Calculated properties

HSE06 run on MoPd2 (Cmcm), (100) surface, 4.1 Å film finished: DOS near E_F (about ±0.2 eV) = 0.759 states/eV per atom
LAK run on L12 Pd3Sn, Ni on the Pd site, Ni doping level: 8.33% finished: computed HOMO-LUMO gap = 0.000 eV
r2SCAN run on CuZnRhO4 (Imma), neutral Zn-site vacancy, supercell size: 28 atoms finished: mean radial displacement of the defect's first coordination shell (positive outward) = 0.108 Å, maximum host-atom displacement = 0.117 Å
AM05 run on SrLa4Te5 (I4/mmm), (100)-oriented surface, 4.5 Å thick finished: DOS near E_F (about ±0.2 eV) = 1.188 states/eV per atom